DFT results

Task: estimate the r²SCANh result for GaCd2NaSe3S (Cm, no. 8).
Answer: calculated minimum direct band gap 2.243 eV

Q: What does r²SCAN give for GaCaH5 (P21, no. 4) (biaxially strained by +1% in the (001) plane)?
A: The calculated minimum direct band gap is 3.508 eV.